Calculated properties

crystal	space group	theory	result
AlLaSr	P21/m	DFT-r2SCAN	density 3.86 g/cm³; energy above competing phases 22 meV/atom; cohesive energy 3.39 eV/atom; states at Fermi level 0.58 per eV per atom
InTiCo2	Fm-3m	DFT-r2SCAN	density 8.29 g/cm³; energy above competing phases -25 meV/atom; cohesive energy 4.40 eV/atom; states at Fermi level 0.30 per eV per atom
Cu2BaO3	Fddd	r2SCAN+U	density 6.01 g/cm³
Al3Au2Si5	P2/c	DFT-r2SCAN	density 5.32 g/cm³; energy above competing phases 53 meV/atom; cohesive energy 4.27 eV/atom; states at Fermi level 0.15 per eV per atom
Ta3C	P6322	DFT-r2SCAN	density 15.20 g/cm³; energy above competing phases 142 meV/atom; cohesive energy 8.25 eV/atom; states at Fermi level 0.54 per eV per atom
InTe2	Cmce	r2SCAN+rVV10	density 5.68 g/cm³; energy above competing phases 26 meV/atom; cohesive energy 2.88 eV/atom
Ta2ZrO6	P21/c	DFT-r2SCAN	density 8.37 g/cm³; energy above competing phases 60 meV/atom; cohesive energy 7.41 eV/atom
NbMoO2	Cmc21	DFT-r2SCAN	density 7.19 g/cm³; energy above competing phases 100 meV/atom; cohesive energy 6.43 eV/atom; states at Fermi level 0.41 per eV per atom
Au2Mo4Ca	Imma	DFT-r2SCAN	density 10.72 g/cm³; energy above competing phases 92 meV/atom; cohesive energy 4.73 eV/atom; states at Fermi level 0.50 per eV per atom
TiAg5Hg	P2/m	DFT-r2SCAN	density 10.56 g/cm³; energy above competing phases 10 meV/atom; cohesive energy 2.81 eV/atom; states at Fermi level 0.35 per eV per atom
Nb4Ge3	Pnma	DFT-r2SCAN	density 8.34 g/cm³; energy above competing phases 56 meV/atom; cohesive energy 5.80 eV/atom; states at Fermi level 0.62 per eV per atom
Ga5Si	C2/m	DFT-r2SCAN	density 5.52 g/cm³; energy above competing phases 97 meV/atom; cohesive energy 3.05 eV/atom; states at Fermi level 0.23 per eV per atom